DFT results

According to PET-MAD-S 1.6 (machine-learned potential), W2MoSi (Ama2) has a ΔE$_f$ of -0.14 eV atom⁻¹.